Within HSE06+D3, a 2D sheet of ScSb$_{3}$Se$_{4}$Te$_{2}$ [Pm, No. 6] (1 layer) is found to have a computed energy gap of 1.4 eV.

A Ge atom occupying a N lattice site (Ge$_\text{N}$) (4-fold site) in hexagonal magnesium boron nitride (1 in 18) was studied in PBEsol, where its net magnetic moment of the simulation cell (spin only) equals 1.001 μB and its maximum local spin moment equals 0.276 μB.

Within PBEsol+D3(BJ), a Pb atom occupying a Ga lattice site (Pb$_\text{Ga}$) (site 3 of 4) in Ga$_{4}$Al$_{4}$NP$_{7}$ [P1, No. 1] (1 in 8) (remark: doubtful: the moment doesn't fit the electron count, so bands are partly filled on this k-mesh) is found to have a net magnetic moment of the simulation cell (spin only) of 0.555 μB and a maximum local spin moment of 0.091 μB.

BiSbSe$_{3}$ [Pmn2$_{1}$, No. 31] was studied in rVV10, where its hole effective mass (harmonic mean over directions) equals 0.758 mₑ.